{"compound": "Ti6Mn5Fe", "space_group": "Immm", "method": "DFT (r2SCAN)", "resistivity–mean free path product along the worst axis [×10⁻¹⁶ Ω m²]": 10.6, "spin polarization P of the electric current [%]": -28}
{"compound": "HfPd9Cu2", "space_group": "P4/mmm", "method": "DFT (r2SCAN)", "resistivity–mean free path product along the worst axis [×10⁻¹⁶ Ω m²]": 14.3}
{"compound": "MnGeO", "space_group": "Imm2", "method": "DFT (r2SCAN)", "resistivity–mean free path product along the worst axis [×10⁻¹⁶ Ω m²]": 149}
{"compound": "Y5Ru4Sn", "space_group": "P4/mmm", "method": "DFT (r2SCAN)", "resistivity–mean free path product along the worst axis [×10⁻¹⁶ Ω m²]": 32.8}
{"compound": "NiRu3Al4", "space_group": "Pmmm", "method": "DFT (r2SCAN)", "resistivity–mean free path product along the worst axis [×10⁻¹⁶ Ω m²]": 14.6}
{"compound": "Y5CuBi3", "space_group": "P-62m", "method": "r2SCAN+rVV10", "resistivity–mean free path product along the worst axis [×10⁻¹⁶ Ω m²]": 40.0, "spin polarization P of the electric current [%]": 11}
{"compound": "MgRuB2", "space_group": "Pnma", "method": "DFT (r2SCAN)", "resistivity–mean free path product along the worst axis [×10⁻¹⁶ Ω m²]": 58.2}
{"compound": "ScTiNi4Ga2", "space_group": "P-6m2", "method": "DFT (r2SCAN)", "resistivity–mean free path product along the worst axis [×10⁻¹⁶ Ω m²]": 20.7}